DFT results

At the LAK + Landauer transport level, the bcc Mo(001) / bcc W(001) junction (listed from the bottom up, strained by up to 0.3%, close-packed rows parallel) (remark: the same calculation in r2SCAN missed its lab check; an idealized interface) shows an area-normalized resistance of 0.335 fΩ m², a mean reflection coefficient for electrons arriving from the bottom Mo layer of 40.0 %, an average probability that an electron coming from the upper W is reflected of 8.08 % and an area-normalized Landauer conductance of 0.7172 ×10¹⁵ S/m².
At the ωB97M(2)//PBE0-D3(BJ) level, the gas-phase reaction Rh(MeCp)(CO)2 → Rh(MeCp)(CO) + CO (remark: not checked against measurements; a ground state's spin is unsure) shows a bond dissociation energy at 298 K (as an enthalpy) of 231.1 kJ/mol.
At the HSE06+rVV10 on r²SCAN+rVV10 geometries level, isolated Al atom on a suspended pristine 1T-HfSe2 monolayer (remark: the same calculation in r2SCAN+rVV10 missed its lab check; may not be converged) shows an energy at the top of the pass-through barrier, relative to the atom far from the sheet of 0.46 eV.
According to DFT-r2SCAN, a Hf substitutional on Ga (Hf_Ga) in monoclinic InGaZnO4 (#10) (Ga and Zn ordered in rows, charge +1, atom: O with 1 Ga at 1.90 Å, 2 Zn at 2.04 Å and 1 Hf at 2.18 Å, 2.2 Å from the defect) has a ground-state q_Bader(O) of -1.33 e and a Bader charge difference Δq of O (defective minus pristine crystal) of -0.03 e.
At the transition-state theory on HSE06-D3(BJ)//r²SCAN+rVV10 level, (tert-butyl)phosphine adsorbed on bare (100)-oriented Si surface reconstructed into a p(2×2) pattern of tilted dimers (1.18 nm² cell, gas at 10 Pa) (remark: not checked against measurements) shows a log₁₀ of the equilibrium fractional surface coverage of the undissociated molecule at 250 °C, reactions excluded of 0.0.
At the r²SCAN+rVV10 level, a monolayer of SnSe isostructural with SnS (at -2% strain along the zigzag axis with the other axis held, uniform polarization reversal at fixed lattice, s is the path length over all atoms) (remark: not checked against measurements) shows a cation off-centring along the armchair axis at path coordinate s = 0.1 Å of 0.29 Å, a cation off-centring along the armchair axis at path coordinate s = 0.19 Å of 0.23 Å, a cation off-centring along the armchair axis at path coordinate s = 0.29 Å of 0.15 Å, a cation off-centring along the armchair axis at path coordinate s = 0.39 Å of 0.06 Å and a cation off-centring along the armchair axis at path coordinate s = 0.53 Å of 0.00 Å.
At the harmonic transition-state theory on optB88-vdW//rev-vdW-DF2 level, the splitting of CH2CCCCH2* into CH2CC* and CH2C* on the scandium/silicon-terminated (010) face of ScSi (c the shortest axis, b the longest) (remark: the same calculation in rev-vdW-DF2 missed its lab check on barriers) shows a log₁₀ of the forward rate constant kf (s⁻¹) at 200 °C of -0.6, a log₁₀ of the forward rate constant kf (s⁻¹) at 300 °C of 1.8, a log₁₀ of the forward rate constant kf (s⁻¹) at 400 °C of 3.4, a lg(k_rev/s⁻¹) at 300 °C, site-normalised, unit coverages of 3.7 and a log10 of the reactive sticking coefficient at 300 °C of 0.0.
At the HSE06-D3(BJ)//r²SCAN+rVV10 level, the etch step (*Si)2GeF2 + F(g) → (*Si)GeF3 + *Si• (F• breaking the Ge-Si back bond, from the Ge side; once the site has reacted with 1 F2) on Si0.5Ge0.5(100)-(2×1) slab with every dimer atom bonded to a single F (at a site where one Ge atom starts bonded to F at 1.72, F at 1.77, Si at 2.39, Si at 2.40 Å, 1.22 nm² cell) (remark: this method missed its lab check on barriers; a barrierless path may exist; a lower path may exist; its electronic state is in doubt; one random arrangement of the alloy; semilocal DFT tends to lower or remove radicals' barriers; the etchant has already bound at the start; the path was followed in a higher electronic state; the saddle covers only part of the step; the saddle may be that of another motion) shows a transition-state energy relative to the final state, ETS − EFS of 0.99 eV.
According to LAK on r²SCAN geometries, an In atom (bonded to 6 O; 3.58 Å from the defect) at interstitial H (charge -1; as a hydroxyl; nearest metals In at 2.4 Å, In at 2.6 Å, In at 2.6 Å, In at 2.9 Å and In at 3.0 Å) in non-crystalline In-Zn oxide of metal composition In:Zn = 5:1 (remark: such values missed their lab check, which had only other elements; a learned potential made the glass; it may ionize in a larger cell; metals trap two of the electrons, and in HSE06 such forms are almost never as stable as charge +1; includes a lasting rearrangement of the glass) has a QCC C_Q for In-115 of 139 MHz.
According to DFT-r2SCAN, an In atom (bonded to 6 O; 3.80 Å from the defect) at interstitial H (charge +1; as a hydroxyl; nearest metals Ga at 2.4 Å, In at 2.6 Å, Zn at 2.6 Å, Ga at 2.8 Å and In at 3.1 Å) in amorphous In-Ga-Zn oxide (In:Ga:Zn = 3:2:1) (remark: not checked against measurements; a learned potential made the glass; without the cell's charged background, about 0.2 eV higher per unit of positive charge; with the core hole its sign may differ) has an initial-state chemical shift of the In 1s binding energy from its mean in the defect-free film of 0.17 eV and an initial-state contribution to the In 1s binding energy shift, referenced to the same atom with no defect present of 0.08 eV.
According to DFT-PBEsol, Cr on Ni's site in NiSi (Pnma) (remark: not checked against measurements; it's magnetic in only some functionals) has an E_f − E_f,min for Cr sites, Ni-rich limit bounded by zero native defect formation energy of 0.28 eV, an E_f − E_f,min for Cr sites, Si-rich limit bounded by zero native defect formation energy of 0.00 eV and a formation energy above that of the most favorable Cr site, for chemical potentials at the middle of their allowed range of 0.00 eV.
At the r²SCAN+rVV10 level, tetragonal (P42/nmc) Hf0.5Zr0.5O2 with Ce on 6.25% of the cation sites (clamped to the polar phase's (001) plane at -1% biaxial strain, in its own lowest orientation, one quasi-random Hf15Zr15Ce2O64 cell) shows a volume per cation site of 33.42 Å^3 and an average in-plane normal stress, (σ1 + σ2)/2, tension positive of -3.0 GPa.
At the DLPNO-CCSD(T)/CBS//B3LYP-D4 plus ωB97M-V/SMD solvation level, the aqueous cleavage of the B-N bond of B(OH)2-NHBH2 (a cluster model of boron nitride) by HF with H3O⁺ (3 further explicit waters, etchant at 1 mol/L, its parts already together, associative path) (remark: this method missed its lab check) shows a ΔG(separated reactants → reactant complex) at 25 °C of 21.7 kJ/mol, a free energy of TS1 (B–F formation with H transfer) relative to the isolated reactants at 25 °C of 65.3 kJ/mol, a G_rel of the 1st intermediate (adduct, T = 25 °C, referenced to separated reactants) of 42.4 kJ/mol, a Gibbs free energy of the second intermediate (adduct) relative to the separated reactants at 25 °C of 17.1 kJ/mol, a free energy of the H-transfer transition state TS3 relative to the isolated reactants at 25 °C of 51.6 kJ/mol and a Gibbs energy ΔG at 25 °C of the third intermediate (an adduct) referenced to infinitely separated reactants of 29.0 kJ/mol.
According to DFT-PBEsol, the boundary of a (11-20) twin in WC (structure type WC) (remark: not checked against measurements) has a grain boundary energy of 2.752 J/m2.
At the rev-vdW-DF2 level, an ordered monolayer of the thiol C11H24S (R-SH → RS* + H*, R = undecyl, H* on a surface anion) on clean TiO2 anatase (101) (5.17 molecules per nm², 2 per cell) (remark: protons moved, so the layer isn't quite the equation's product) shows a number of tail bonds in the gauche conformation of 0 per cell, an average number of bonds to the surface of 1 per molecule and a mean bond length between adsorbate S and surface Ti of 2.60 Å.
According to DFT-r2SCAN, an In atom (bonded to 6 O at 2.11 to 2.33 Å) in a-In–Ga–Zn–O with cation ratio In:Ga:Zn = 4:2:3 (defect-free, quenched sample 1) (remark: such values missed their lab check, which had only other elements; a learned potential made the glass) has a QCC C_Q for In-115 of 183 MHz and a ηQ of 0.41.
According to PBEsol on r²SCAN geometries, Ru on Cu's site in amorphous Cu50Zr50 (mean over sites) (remark: the same calculation in r2SCAN missed its lab check; a learned potential made the glass; some hops end in hardly any well; only 1 site gave a value; sites were chosen for an easy hop of the host's atom) has a vacancy-hop activation energy relative to Cu self-diffusion (migration barrier difference minus binding energy) of -0.15 eV.
At the r²SCAN+rVV10//rev-vdW-DF2 level, the reaction Rh(C2H4)(Cp)* → Rh(Cp)* + C2H4* on Rh(111) (remark: the same calculation in rev-vdW-DF2 missed its lab check; the slab's lower magnetic state isn't used) shows an intrinsic activation energy of the surface step, from the adsorbed reactant of 0.43 eV.
According to ωB97M-V//ωB97X-D3(BJ), the exchange reaction Si(CH3)3(N(CH3)2) (g) + AlCl3 (g) → SiCl(CH3)2(N(CH3)2) (g) + Al(CH3)Cl2 (g) (remark: not checked against measurements) has an enthalpy of the singlet transition state relative to the separated reactants at 298 K of 51.8 kJ/mol.
At the r²SCAN+rVV10 level, polar orthorhombic (space group No. 29) Hf0.5Zr0.5O2 co-substituted with Al (6.25% of cation sites) and Sc (6.25% of cation sites) plus compensating O-site vacancies (3.12% of O sites) (stress-free, one quasi-random Hf14Zr14Al2Sc2O62 cell, uniform polarization reversal through the tetragonal structure) (remark: not checked against measurements; a more distorted form of the stress-free polar phase is lower; probably an upper bound) shows a ferroelectric switching barrier of 51.2 meV per formula unit.
According to ωB97M-V/SMD//B3LYP-D4, the third intermediate in the aqueous cleavage of the Nb-O bond of NbO(OH)2-ONbO(OH)2 (a cluster model of Nb2O5) by HF2⁻ (3 further explicit waters, etchant at 1 mol/L, a path on which the metal first binds the new group; at this point: with the bond whole and a new group other than water on the metal) has a Nb–O(leaving group) Wiberg bond index of 0.47, an intrinsic atomic orbital partial charge on the central niobium atom of 1.88 e and an IAO charge q(O) of the leaving atom of -0.83 e.
At the PBEsol ΔSCF on r²SCAN+rVV10 geometries level, a C atom (bonded to 3 H and Al) of intact adsorbed AlMe2Cl on clean AlN(10-10) (coverage 1.08 per nm²) (remark: not checked against measurements; at best metastable, as a reacted form is lower) shows a C 1s core-electron binding energy shift (ΔCEBE) relative to C attached to 3 H and Al in an isolated (CH3)2AlCl molecule of -1.18 eV.
According to LAK + Landauer transport, bcc-Mo(110)/O/bcc-Mo(110) with an interfacial O areal density of 7.1 nm⁻² (listed from the bottom up, close-packed rows parallel) (remark: the same calculation in r2SCAN missed its lab check on sharp joins of pure metals; an idealized interface; a lower structure may exist) has an area-normalized resistance of 1.05 fΩ m², a mean electron reflectivity of 54.0 % and an area-normalized Landauer conductance of 0.5139 ×10¹⁵ S/m².
According to r²SCAN + Landauer transport, the bcc W(110) / D513 Ni2Al3(11-20) junction (listed from the bottom up, matched at 9:2 surface cells, strained by up to 1.6%, each crystal's close-packed rows turned from the last one's by 12°) (remark: this method missed its lab check on sharp joins of pure metals; an idealized interface) has an area-normalized resistance of 3.12 fΩ m², a mean reflection coefficient for electrons arriving from the bottom W layer of 72.1 %, a mean electron reflection probability for incidence from the upper Ni2Al3 of 62.4 % and an area-normalized Landauer conductance of 0.2159 ×10¹⁵ S/m².